DFT results

According to DFT (PBEsol), Tl3Ag (space group Fm-3m) (remark: doubtful: the cell and its end members may not have kept one structure) has a mixing energy relative to Tl and Ag in the Im-3m structure of 115.9 meV per atom.
According to DFT (PBEsol), TlAg3 (space group No. 225) (remark: doubtful: the cell and its end members may not have kept one structure) has a mixing energy relative to Tl and Ag in the Im-3m structure of 64.40 meV per atom.